{"formula": "L12 ZrIr3", "sg": "Pm-3m", "xc": "PBEsol", "DOS within ~0.2 eV of E_F [states/eV per atom]": 0.690, "mean carrier speed at the Fermi energy [10⁵ m/s]": 5.189}
{"formula": "WNiCu", "sg": "Cmmm", "xc": "r2SCAN", "DOS within ~0.2 eV of E_F [states/eV per atom]": 0.847}
{"formula": "Sr2AuZn", "sg": "P21/m", "case": "-1.5% biaxial strain in the (001) plane", "xc": "PBEsol", "DOS within ~0.2 eV of E_F [states/eV per atom]": 0.644, "strain-induced change in total energy [meV per atom]": 1.808, "half-trace of the in-plane stress tensor (compression negative) [GPa]": -0.692}
{"formula": "Au4Cu3Hg", "sg": "I4/mmm", "case": "using the Au4Cu3Zn cell parameters", "xc": "HSE06", "DOS within ~0.2 eV of E_F [states/eV per atom]": 0.238}